crystal  space group  case  lab value  theory  result
orthorhombic SnPbSeTe  Pmm2  -1.2% biaxial strain in the (001) plane  -  DFT-r2SCAN  lattice constant a 4.360 Å; lattice constant b 6.247 Å; lattice constant c 9.073 Å; density 7.156 g/cm³; mean distance to the nearest neighbour 3.005 Å; shortest distance from Pb to its first shell of neighbours 3.004 Å
monoclinic Mo2Ta4ZrHfC6  Pm  +1.5% biaxial strain in the (010) plane  -  DFT-r2SCAN  lattice constant a 5.496 Å; lattice constant b 3.098 Å; lattice constant c 10.60 Å; density 11.75 g/cm³; mean distance to the nearest neighbour 2.204 Å; shortest distance from Ta to its first shell of neighbours 2.168 Å
monoclinic HfZr2Pd4As4 (hafnium zirconium palladium arsenide)  Pm  -  -  DFT-r2SCAN  lattice constant a 6.632 Å; lattice constant b 3.914 Å; lattice constant c 7.693 Å; density 9.033 g/cm³; mean distance to the nearest neighbour 2.565 Å; β of the conventional cell 90.34 °
hexagonal trilithium antimonide  P6_3/mmc  +1.2% biaxial strain in the (0001) plane  unstrained Li3Sb (Na3As type, P63/mmc): a = 4.7, c = 8.31 Å; unstrained Li3Sb (hexagonal, P63/mmc): density 2.96 g/cm³ (calculated density)  DFT-PBEsol  lattice constant a 4.699 Å; lattice constant c 8.254 Å; density 3.001 g/cm³; mean distance to the nearest neighbour 2.699 Å; shortest distance from Sb to its first shell of neighbours 2.713 Å; longest distance from Sb to its first shell of neighbours 3.027 Å
cubic Ti6In2O (titanium indium oxide)  Fm-3m  -  -  DFT-r2SCAN  lattice constant a 8.340 Å; density 6.102 g/cm³; mean distance to the nearest neighbour 2.343 Å
orthorhombic intermetallic PtCo4Ni3  Pmm2  +1% biaxial strain in the (010) plane  -  DFT-PBEsol  lattice constant a 2.550 Å; lattice constant b 3.463 Å; lattice constant c 10.13 Å; density 11.27 g/cm³; mean distance to the nearest neighbour 2.436 Å; shortest distance from Pt to its first shell of neighbours 2.550 Å
Cd5SSeTe3  Cm  +1.5% biaxial strain in the (001) plane  -  DFT-HSE06  lattice constant a 23.72 Å; lattice constant b 4.551 Å; lattice constant c 6.181 Å; density 5.455 g/cm³; mean distance to the nearest neighbour 2.701 Å; shortest distance from Cd to its first shell of neighbours 2.573 Å
tetragonal BiPOS2  P4/nmm  at 3 GPa  -  r2SCAN+D3(BJ)  lattice constant a 3.690 Å; lattice constant c 12.71 Å; density 6.144 g/cm³; mean distance to the nearest neighbour 2.259 Å; shortest distance from S to its first shell of neighbours 2.062 Å; longest distance from S to its first shell of neighbours 2.616 Å
tetragonal Sc4CoRu3C8 (scandium cobalt ruthenium carbide)  I-42m  at 6 GPa  -  DFT-r2SCAN  lattice constant a 4.893 Å; lattice constant c 14.60 Å; density 6.063 g/cm³; mean distance to the nearest neighbour 1.761 Å; shortest distance from Ru to its first shell of neighbours 2.103 Å; longest distance from Ru to its first shell of neighbours 2.201 Å
orthorhombic intermetallic BaCo2Ga5  Immm  -  -  DFT-r2SCAN  lattice constant a 4.086 Å; lattice constant b 6.880 Å; lattice constant c 10.60 Å; density 6.729 g/cm³; mean distance to the nearest neighbour 2.481 Å
orthorhombic Sc2CoAs (scandium cobalt arsenide)  Amm2  -2.4% biaxial strain in the (010) plane  -  DFT-r2SCAN  lattice constant a 3.792 Å; lattice constant b 3.693 Å; lattice constant c 9.683 Å; density 5.482 g/cm³; mean distance to the nearest neighbour 2.545 Å; shortest distance from As to its first shell of neighbours 2.429 Å
monoclinic In5P2Bi2Sb  C2  -0.75% biaxial strain in the (001) plane  -  DFT-r2SCAN  lattice constant a 14.05 Å; lattice constant b 6.329 Å; lattice constant c 9.997 Å; density 6.120 g/cm³; mean distance to the nearest neighbour 2.662 Å; shortest distance from Sb to its first shell of neighbours 2.820 Å
La2FeScSe6  Fm-3m  at 1 GPa  -  DFT-PBEsol  lattice constant a 9.659 Å; density 6.284 g/cm³; mean distance to the nearest neighbour 2.550 Å; shortest distance from Fe to its first shell of neighbours 2.306 Å; longest distance from Fe to its first shell of neighbours 2.306 Å; change in volume -1.178 %
tetragonal Al2Co2RhIrTi2  P-4m2  -  -  DFT-r2SCAN  lattice constant a 4.227 Å; lattice constant c 5.992 Å; density 8.726 g/cm³; mean distance to the nearest neighbour 2.589 Å
orthorhombic TiSSe  I2_12_12_1  +2% uniaxial strain along [010]  -  DFT-PBEsol  lattice constant a 5.480 Å; lattice constant b 5.614 Å; lattice constant c 10.09 Å; density 3.401 g/cm³; mean distance to the nearest neighbour 2.303 Å; shortest distance from Ti to its first shell of neighbours 2.261 Å
tetragonal intermetallic CoPd2Zn  P4mm  -  -  DFT-PBEsol  lattice constant a 2.733 Å; lattice constant c 7.045 Å; density 10.64 g/cm³; mean distance to the nearest neighbour 2.552 Å; shortest distance from Pd to its first shell of neighbours 2.542 Å; longest distance from Pd to its first shell of neighbours 2.790 Å